Formula, System, Functional, Remark, Core-level Zr 3d binding-energy shift (relative to the same atom without the defect) [eV], Initial-state part of the Zr 3d shift (relative to the same atom without the defect) [eV], Final-state (screening) part of the Zr 3d shift (relative to the same atom without the defect) [eV]
m-ZrO2(010) with TiN(001) top and bottom electrodes, "Zr atom (bonded to 4 O at 1.92 to 2.10 Å, 1 Cl at 2.61 Å and 1 N at 2.87 Å; bonded to the added Cl; 2.8 Å into the monoclinic ZrO2(010) from the electrode's outer plane) at Cl on O's site (2.3 Å into the monoclinic ZrO2(010) from the electrode's outer plane) in a stack", PBEsol ΔSCF on r2SCAN geometries, "atoms' shifts narrowly missed their lab check; one small model of the interface; the stack has a lower, rebuilt form; includes a wider rearrangement of the stack; the stack's own moments are left out; without the defect, a final state screened by an electron from the metal, up to 1 eV under the poorly screened one; a final state screened by an electron from the metal, up to 1 eV under the poorly screened one", 0.38, 0.65, -0.27